formula & space group & functional & free-ion μ_eff of the f ion at room temperature [Bohr magnetons] \\
\hline
hexagonal Nd₃HfSb₅ & P6₃/mcm, hexagonal & the free ion's multiplets & 3.7 \\
monoclinic Nd₂Ti₃O₉ & C2/m, monoclinic & the free ion's multiplets & 3.7 \\
monoclinic PmTaO₄ & P2₁/c, monoclinic & the free ion's multiplets & 2.9 \\
Cs₂LiCeCl₆ elpasolite & - & the free ion's multiplets & 2.6 \\
hexagonal YbNiAl & P6̄2m, hexagonal & the free ion's multiplets & 4.5 \\
monoclinic YbGa₄ & C2/m, monoclinic & the free ion's multiplets & 0.00 \\
tetragonal CaNd₃ON₃ & P4/mmm, tetragonal & the free ion's multiplets & 3.7 \\
cubic LiGdIrH₆ & F4̄3m, cubic & the free ion's multiplets & 7.9 \\